Simulation summary

BaOTeZn in P3m1, #156 was studied in PET-MAD-S 1.6 (machine-learned potential), where its average volume per atom equals 25.3 Å³/atom.